Calculated properties

According to DFT-r2SCAN, heavily gallium-doped germanium (Fd-3m, 3.12% of sites substituted, 1.4×10²¹ cm⁻³) (periodic neutral impurities, r2SCAN lattice of the undoped host) (remark: not checked against measurements) has a calculated Eg(strained) − Eg(unstrained) for the dopant-induced lattice strain alone of 0.000 eV.

According to RPBE//r²SCAN+rVV10, the reaction O-SiH2I* + O3 → O-SiHI(OOOH)* (oxidant's insertion; following O-H* + SiH2I2 → O-SiH2I* + HI; the grafted Si is bonded to one O of the surface) on α-cristobalite SiO₂(101) terminated by 4.9 non-geminal single silanol groups per nm² (surface cell area 1.63 nm²) (remark: not checked against measurements; one determinant describes ozone poorly) has an energy barrier measured from the adsorbed state of 0.26 eV, a relative energy of the transition state (zero = separated reactants) of 0.32 eV, a reverse activation energy of 3.24 eV and an overall energy barrier (largest rise from any state to a later one) of 0.32 eV.

According to HSE06 ΔSCF, an Al atom (bonded to 5 O at 1.79 to 2.15 Å; 2.0 Å into the amorphous Al2O3 from the interface at the Si face (0001) of 4H-SiC) in a stack of Al₂O₃/4H-SiC(0001) stack (remark: atoms' shifts narrowly missed their lab check; one small model of the interface; the frozen core made Al's shifts 12% off in test molecules) has an Al 2p CLS vs. mean BE inside a-Al₂O₃ of -0.64 eV.

According to transition-state theory on rev-vdW-DF2//r²SCAN+rVV10, the reaction HfCl4 → HfCl3* + Cl* at a full inhibitor layer of butylphosphonic acid (bound by BuPO3H2 → PC4H10O3* + ½ H2; 5.4 per nm²), less one molecule per cell, on clean copper (111) surface (in-plane cell area 1.48 nm², pressure of the gas 10 Pa) (remark: not checked against measurements; from a constrained structure, not a true saddle; the inhibitors move aside, over an unknown barrier; the reference layer relaxed to a lower form; the top may be a constrained point on the way into the layer; with estimated vibrations) has an Arrhenius activation energy of the reaction from the adsorbed state at 250 °C of 0.94 eV, a log10(k/s⁻¹) from the adsorbed state at 250 °C of 3.0, a lg(k_rev/s⁻¹), T = 250 °C of -7.7 and a log10 γ (γ = reaction probability per collision) at 250 °C of -12.1.

At the ωB97X-D3(BJ) level, the gas-phase oxidative addition Rh(CH2CHCH2)(CO)2 + H2 → RhH2(CH2CHCH2)(CO)2 shows a TS entropy at 298 K and 1 bar relative to separated reactants (singlet pathway, step 2 of 2) of -115.9 J/(mol K) and a ZPE contribution to ΔH‡ referenced to infinitely separated reactants (singlet channel, step 2 of 2) of 10.7 kJ/mol.

At the transition-state theory on rev-vdW-DF2//r²SCAN+rVV10 level, the reaction [C6H5N]H* + Hf(NMe2)4 → [C6H5N]Hf(NMe2)3* + HNMe2 (Hf(NMe2)4 = tetrakis(dimethylamido)hafnium) at a full inhibitor layer of aniline (bound by aniline + OH* → C6H6N* + H2O; 2.7 per nm²), less one molecule per cell, on amorphous TiO2 with 4.1 OH per nm² (1.46 nm² cell, gas at 10 Pa) (remark: not checked against measurements; one patch of a glass that a learned potential made; with estimated vibrations) shows a log10(k/s⁻¹) from the adsorbed state at 250 °C of -1.5.

At the scalar-relativistic ωB97M-V level, an isolated neutral Be–Se atom pair (head-on impact, CM-frame energies, lowest electronic state obtained) (remark: not checked against measurements) shows a minimum approach distance at an energy of 1000 eV of 0.3189 Å and a minimum approach distance at an energy of 3000 eV of 0.1903 Å.

According to ωB97M-V/C-PCM//B3LYP-D4, the aqueous Si-Si cleavage reaction between HF and the Si(OH)F₂-SiH₃ cluster model of silicon (3 extra explicit H2O, [etchant] = 1 M, associative alternative to the lowest pathway found) (remark: this method missed its lab check) has a free energy of activation ΔG_act (25 °C, max. rise from reactants or any prior minimum) of 109.5 kJ/mol.

At the r²SCAN + Boltzmann transport level, hcp Ru(0001) under a thin melt-quenched Ta layer (26×10¹⁴ atoms/cm² in the layer, 2-sample average, 101 Å² lateral cell) (remark: this method missed its lab check; a learned potential made the layer; so thin a layer can crystallize, which makes the result depend on the cell) shows a fraction of drift momentum lost in surface scattering, 1 - p (0 if specular) of 0.623 and a dρ/d(1/t) per surface in the thick-film limit of 4.45 μΩ cm nm.

At the r²SCAN ΔSCF on r²SCAN+rVV10 geometries level, a surface Ti atom (bonded to H and 8 Si, and to C and Ru of the adsorbate; level with the adsorbate-free surface's top heavy atom; one of 2 alike) beside intact adsorbed RuCp2 on clean (001) face of TiSi₂ in the C54 structure (adsorbed at a surface density of 0.64 × 10¹⁴ per cm²) (remark: its lab check passed, but had no case like this; the thin slab distorts; the surface is metastable, as it has a lower form; partly dissociated, with a bond stretched by over 18%) shows a Ti 2p3/2 relative binding energy (substrate line set to zero) of 0.52 eV, an initial-state part of BE(Ti 2p3/2) − BE(substrate Ti 2p3/2) of 0.88 eV and a final-state contribution to the Ti 2p3/2 core-level shift relative to the substrate peak of -0.36 eV.

At the LAK + Landauer transport level, the Σ9 (221)[1-10] symmetric tilt grain boundary in rock-salt ZrN (remark: the same calculation in r2SCAN missed its lab check on pure metals' clean boundaries) shows a specific resistance of 1.81 fΩ m², a mean probability of electron backscattering at the interface of 67.6 % and an areal Landauer conductance of 0.3737 ×10¹⁵ S/m².

At the DFT-HSE06 level, fluorine substituting for oxygen (F_O) in sapphire (alumina) (lowest-energy configuration for each charge state) (remark: not checked against measurements) shows a lowest principal elastic dipole moment at charge -1 and EF = Ev (positive sign: defect expands the lattice) of 3.1 eV, an intermediate principal value of the force dipole tensor (elastic dipole, positive for dilation of the crystal) in the -1 charge state, EF at the valence band top of 12.4 eV and a maximum principal elastic dipole, charge -1, EF − E_VBM = 0 (positive for expansion) of 22.1 eV.

At the DFT-HSE06 level, t-phase ZrO₂ (P42/nmc) with 6.25% Ag (cation-site basis) and 4.69% compensating O vacancies (O-site basis) (zero external stress, random alloy modelled by one Zr₃₀Ag₂O₆₁ SQS) (remark: not checked against measurements; the tetragonal cell is distorted, and is tetragonal only on average) shows a one third of the trace of the optical dielectric tensor of 4.63.

According to DFT-PBEsol, a (111) superlattice of perovskite SrTiO3 and BaTiO3 (1 and 1 cation planes in turn, stress-free, space group R3m, pseudocubic axes a ≤ b ≤ c, single domain at 0 K and fixed strain) (remark: the same calculation in r2SCAN+rVV10 missed its lab check; functionals disagree over twofold along one direction; the cell is polar, so this may be a frozen ferroelectric's response; omits the quantum motion that keeps real SrTiO3 non-polar) has an average total (electronic + ionic) dielectric constant of 112, a static dielectric constant perpendicular to the layers of 63.3, a total (electronic + ionic) dielectric constant along a of 112, a static dielectric constant along b of 112 and a static permittivity parallel to the c axis of 112.

According to HISS, oxygen vacancy with incorporated nitrogen near the interface between amorphous HfO₂ and the amorphous InGaZn₄O₇ beneath it (0.2 Å into the a-HfO₂ from interface 1) (remark: one site in one model; includes a wider rearrangement of the stack; the same calculation in HSE06 missed its lab check) has an Et − Ev (+3/+2), a-InGaZn₄O₇ of 1.51 eV.

At the rev-vdW-DF2 level, an adsorbed layer of NO on Si-terminated CoSi₂(111) (1.12 nm² surface supercell) (remark: the surface itself rearranges) shows a Φ(θ = 9.9 nm⁻²) of 6.01 eV, an average net Bader charge on each adsorbate at 9.9 nm^-2 of -1.75 e, a Φ(θ = 10.8 nm⁻²) of 6.06 eV, an average net Bader charge on each adsorbate at 10.8 nm^-2 of -1.93 e, a Φ(θ = 11.7 nm⁻²) of 6.17 eV and an average net Bader charge on each adsorbate at 11.7 nm^-2 of -1.51 e.

At the r²SCAN ΔSCF on r²SCAN+rVV10 geometries level, a C atom (bonded to 3 H and C; one of 2 alike) of intact adsorbed ZnEt2 on β-Si₃N₄(0001) surface with 6.0 NH₂ and 6.0 NH groups per nm² (adsorbed at a surface density of 0.67 × 10¹⁴ per cm²) (remark: not checked against measurements) shows a core-level C 1s binding-energy shift (relative to C bonded to 3 H and C in gaseous ZnEt2) of -1.78 eV, an initial-state part of the C 1s shift (relative to C bonded to 3 H and C in gaseous ZnEt2) of -0.82 eV and a final-state (screening) part of the C 1s shift (relative to C bonded to 3 H and C in gaseous ZnEt2) of -0.96 eV.

According to a collision-limit estimate on PBE0-D3(BJ), the gas-phase reaction NiCl2(PMe3)2 → NiCl(PMe3)2 + Cl (remark: not checked against measurements; a ground state's spin is unsure) has an upper-limit estimate of log10(k∞ / s⁻¹) at T = 200 °C of -17.4, an upper-limit estimate of log10(k∞ / s⁻¹) at T = 300 °C of -11.3 and an upper-limit estimate of log10(k∞ / s⁻¹) at T = 400 °C of -7.0.

According to DFT-HSE06, a hydrogen interstitial defect paired with substitutional nitrogen (Hᵢ–N_Ge) in alpha-germanium (lowest-energy configuration for each charge state) (remark: unreliable, as a carrier is only weakly bound; a charge isn't stable at this strain) has a formation energy change ΔE_form at the VBM for defect charge -1 and a +1.5% hydrostatic change in cell volume of 32 meV, a ΔEf at +2% biaxial strain in the (001) plane, lowest-energy defect orientation, q = -1, EF = E_VBM of -164 meV, a change in defect formation energy at -1% strain under uniaxial stress along [110] for charge state -1, most favorable orientation, Fermi level at the VBM of -136 meV and a change in defect formation energy at +1% strain under uniaxial stress along [110] for charge state -1, most favorable orientation, Fermi level at the VBM of -75 meV.

According to DFT-r2SCAN, an O atom (bonded to 2 In and 1 Ga at 1.83 to 2.14 Å) in amorphous In-Ga-Zn oxide (In:Ga:Zn = 3:2:1) (defect-free, quenched sample 1) (remark: such values missed their lab check; a learned potential made the glass) has an oxygen-17 quadrupolar coupling C_Q of 4.85 MHz and a quadrupole asymmetry parameter η of 0.21.

At the rev-vdW-DF2//r²SCAN+rVV10 level, the reaction [C4H7O]* + HfCl4 → Cl* + [C4H7O]HfCl3* at a full inhibitor layer of butanal (bound by butanal → C4H7O* + ½ H2; 5.9 per nm²) on bare Mo(110) (1.54 nm² cell) (remark: not checked against measurements) shows a ΔE_rxn (separated reactants → adsorbed products) of 0.45 eV.

According to rev-vdW-DF2, Al(CH₃)₃* dissociation to Al(CH₃)₂* and CH₃* on the Al-terminated θ-CuAl₂(001) surface at a precoverage of 6.8 CH₃ nm⁻² (1.46 nm² surface supercell) (remark: this method puts whole depositions too far uphill; the surface itself rearranges; the layer rearranges into a higher form than its reference, and a lower one may exist) has a reaction energy with each species adsorbed separately of 0.57 eV.

According to HSE06 (relaxed in HSE06), single hydrogen atom at an oxygen vacancy site in amorphous In-Ga-Zn oxide, cation ratio In:Ga:Zn = 1:4:1 (24 sampled electron trap sites, EF at the CBM) (remark: a learned potential made the glass; not checked against measurements) has a percentage of sites with q = +1 as the lowest-energy charge state of 100 %.

At the DFT-r2SCAN level, interstitial H at the coherent twin boundary on (10-11) in Ru (P63/mmc) shows a QTAIM charge of H at the energetically most favorable site in the fault of -0.23 e, a nearest-neighbour distance of H at the lowest-energy site in the fault of 1.922 Å, a Bader charge on H in the bulk-like region far from the fault of -0.23 e, a shortest interatomic distance to H at a site far from the fault of 1.929 Å and a relaxation volume far from the fault of 2.2 Å^3.

According to DFT-PBEsol, a nitrogen interstitial defect (Nᵢ) in diamond cubic silicon (uncharged, spin magnetic moment 1 μB) (remark: from a small supercell, whose images affect the defect strongly) has a N self-force constant along the softest principal axis of 3.0 eV/Å², an intermediate principal value of the onsite force-constant tensor Φii of the nitrogen atom of 23.2 eV/Å² and an on-site IFC of N (stiffest axis) of 31.0 eV/Å².

According to DFT-r2SCAN, N on O's site in amorphous In-Ga-Zn oxide (In:Ga:Zn = 2:2:1) (charge +1, as N bonded to an O, with O bonded to Ga at 1.87 Å, In at 2.34 Å, and N bonded to In at 2.09 Å, In at 2.11 Å, In at 2.15 Å) (remark: a learned potential made the glass) has an interatomic distance of the O–N bond of 1.559 Å, a highest harmonic LVM wavenumber of the defect in a rigid host of 762 cm^-1, an atoms-in-molecules (AIM) charge on that oxygen atom of -0.87 e and an atoms-in-molecules (AIM) charge on that nitrogen atom of -0.92 e.

According to PBE0-D3(BJ)//ωB97X-D3(BJ), the gas-phase ligand exchange IrCp(CO)2 + Al(CH3)3 → Ir(CH3)(CO)2 + Al(CH3)2Cp (remark: not checked against measurements; one step's saddle wasn't found in DFT) has a relative enthalpy ΔH of the singlet TS in step 1 of 2 at 298 K (separated reactants as zero) of 96.3 kJ/mol.

According to DD-PBE0 on HSE06 geometries, phosphorus substituting for gallium (P_Ga) in zincblende gallium arsenide (F4̄3m, #216) (charge +1, spin 1/2, about C3v symmetry, nucleus: As with 4 Ga at 2.45 to 2.47 Å, 4.0 Å from the atom with the most spin, mean of 3 alike) (remark: rough, as it's sensitive to the k-mesh; the isotropic part lacks core polarization) has an isotropic part of the ⁷⁵As hyperfine interaction of 10.9 MHz and a ⁷⁵As anisotropic HFCC (A∥ − A_iso)/2 of 2.54 MHz.

At the DFT-r2SCAN level, an In atom (neighbours O at 2.09, 2.10, 2.11, 2.18 and 2.24 Å; nearest metal Ga at 3.19 Å; 4.28 Å from the defect) at an O vacancy (charge +1; the missing O was bonded to 1 In and 3 Ga; nearest metals Ga at 1.9 Å, Ga at 2.2 Å, Ga at 2.3 Å, In at 2.5 Å and Ga at 3.4 Å) in amorphous oxide of In and Ga in the atomic ratio 1:5 (remark: not checked against measurements; a learned potential made the glass; this method's Ga and In couplings were 30 to 70% too small in two measured radicals; the isotropic part lacks core polarization; this form is never the stable one in HSE06) shows an isotropic hyperfine constant A_iso of ¹¹⁵In of 121 MHz, a ¹¹⁵In hyperfine coupling tensor principal component (smallest in magnitude) of 119 MHz, a second-strongest principal hyperfine coupling to the indium-115 nucleus of 119 MHz and a largest-magnitude principal value of the ¹¹⁵In hyperfine tensor of 125 MHz.

According to rev-vdW-DF2, I_ad on the Si-terminated tetragonal MoSi₂(112) slab already carrying Si adatoms at an areal density of 16.9 nm⁻² (1.24 nm² surface supercell) (remark: this method missed its lab check on clean surfaces; the surface itself rearranges; the layer rearranges into a lower form than its reference; the layer has a lower arrangement that the search missed) has an adsorption energy ΔE_ads (exothermic negative) of -2.78 eV and a weakening of adsorption relative to the clean surface (positive if weaker) of -0.06 eV.

According to ωB97X-D3(BJ), gaseous RhO⁻ (triplet, anion of: rhodium monoxide) has a Hirshfeld charge of the rhodium atom of -0.51 e, a Hirshfeld charge of the oxygen atom of -0.49 e, a Hirshfeld spin on Rh of 1.36 and a Hirshfeld spin on O of 0.64.

At the ωB97M-V//ωB97X-D3(BJ) level, gaseous W(PF3) (name: (trifluorophosphine)tungsten) (remark: a ground state's spin is unsure) shows a weight of W-centered 6s orbitals in the relaxed anion's excess-electron orbital of 52 %, a weight of W-centered 5d orbitals in the relaxed anion's excess-electron orbital of 32 %, a weight of P-centered 3p orbitals in the relaxed anion's excess-electron orbital of 4 %, an added-electron orbital character not attributable to occupied free-atom shells (geometry-optimized anion) of 7 % and an RMS radius of the excess-electron orbital in the relaxed anion of 2.0 Å.